Simulation summary

| formula | symmetry | case | functional | remark | result |
|---|---|---|---|---|---|
| GaB2N2P | I-4m2, no. 119 | +1.2% (001) biaxial strain | DFT-PBEsol | - | unit cell dimension a 3.011 Å; c-axis lattice parameter 12.83 Å; density 4.292 g/cm³; mean nearest-neighbour distance 1.785 Å; minimum distance from Ga to its nearest neighbors 1.925 Å; maximum first-shell bond length around gallium 1.925 Å |
| SnSi2 | I-4m2, no. 119 | under an applied pressure of 6 GPa | DFT-r2SCAN | - | V/N 22.9 Å^3/atom |
| Mg2CaP2 | P-3m1, no. 164 | uniaxial strain ε = -3.6% along [0001] | DFT-r2SCAN | - | average Poisson strain 0.693 % |
| Ti4ZnInC2 | P-6m2 | - | MACE-MPA-0 (machine-learned potential) | without LO-TO splitting | maximum zone-center phonon frequency (no LO-TO splitting) 521 1/cm |